Calculated properties

| Crystal | System | Functional | Remark | Result |
|---|---|---|---|---|
| OH-terminated β-Ga2O3(010) with 5.8 terminal and 5.8 bridging hydroxyls per nm² | surface O atom (bonded to 2 Ga, and to Hf of the adsorbate; 1.6 Å below the adsorbate-free surface's top heavy atom) beside the adsorbed product of the step O-H* + Hf(NEtMe)4 → O-Hf(NEtMe)3* + HNEtMe, coverage 0.73 × 10¹⁴ cm⁻² | r2SCAN+rVV10 | the product may have lower forms | smallest bond length d(O–Ga) 1.84 Å; longest O-Ga bond distance 1.91 Å; r(O_surf–Hf_ads) 2.26 Å |
| pristine surface of amorphous InGaZnO4 | surface O atom (bonded to 3 Ga; 1.5 Å below the surface's top heavy atom) | r2SCAN+rVV10 | one small patch, and a learned potential made the glass | smallest bond length d(O–Ga) 1.85 Å; longest O-Ga bond distance 1.92 Å |